Calculated properties

substitutional Nb at the Ir site 4.4 Å below the Al/Ir-terminated IrAl(110) surface by rev-vdW-DF2 -> Δz of Nb from the topmost clean-surface atoms (positive outward) -4.31 Å, Nb displacement from the ideal lattice site 0.12 Å, nearest Nb–Al separation 2.69 Å, nearest Nb–Ir separation 2.90 Å, Bader charge of the niobium atom 0.24 e, largest shift in a host atom's position 0.18 Å
substitutional Nb at the Ti site 0.4 Å below the Si/Ti-terminated TiSi(210) surface, a > c > b by rev-vdW-DF2 -> Δz of Nb from the topmost clean-surface atoms (positive outward) -0.46 Å, Nb displacement from the ideal lattice site 0.04 Å, nearest Nb–Si separation 2.50 Å, nearest Nb–Ti separation 2.94 Å, Bader charge of the niobium atom 0.67 e, largest shift in a host atom's position 0.04 Å